Simulation summary

When a Tl atom occupying an In lattice site in Ca$_{2}$Au$_{3}$InGa$_{4}$ (P-4m2) (1 of 4 replaced) is calculated with GGA-PBEsol, the DOS near E$_{F}$ (about ±0.4 eV) is 0.382 states/eV per atom.

When Zr$_{2}$Cu$_{2}$P$_{3}$ (P-1) is calculated with WC, the DOS near E$_{F}$ (about ±0.4 eV) is 0.369 states/eV per atom.

When Zr$_{5}$NbC$_{6}$ (C2/m) is calculated with rev-vdW-DF2, the DOS near E$_{F}$ (about ±0.4 eV) is 0.225 states/eV per atom.

We ran r2SCAN+SOC on Pd7SiAl8 (Cmmm) (middle pair) and found that its DOS near E$_{F}$ (about ±0.4 eV) is 0.252 states/eV per atom.